Simulation summary

crystal	symmetry	system	functional	remark	result
orthorhombic PdSi	Pnma	(100) cleavage, MnP structure, setting with c > a > b, interlayer spacing 0.83 Å at the cut, Si termination on both surfaces	r2SCAN meta-GGA	-	decohesion energy without relaxation at a separation of 0.15 Å beyond the equilibrium interplanar spacing 0.107 J m⁻²; decohesion energy without relaxation at a separation of 0.3 Å beyond the equilibrium interplanar spacing 0.372 J m⁻²; decohesion energy without relaxation at a separation of 0.45 Å beyond the equilibrium interplanar spacing 0.719 J m⁻²; decohesion energy without relaxation at a separation of 0.6 Å beyond the equilibrium interplanar spacing 1.097 J m⁻²; decohesion energy without relaxation at a separation of 0.8 Å beyond the equilibrium interplanar spacing 1.595 J m⁻²; decohesion energy without relaxation at a separation of 1.05 Å beyond the equilibrium interplanar spacing 2.151 J m⁻²
TaN	P-6m2	cleavage through a sheet of Cl on N sites in the (10-10) plane, WC-type structure, 2.95 Cl per nm² or 1 per 4 primitive cells of the plane, neutral cell, cut between atomic planes 1.70 Å apart, with N outermost on one side and Ta on the other	r2SCAN meta-GGA	r2SCAN probably overstates the clean faces' magnetism	energy per unit area to pull the two halves far apart without relaxation 4.493 J m⁻²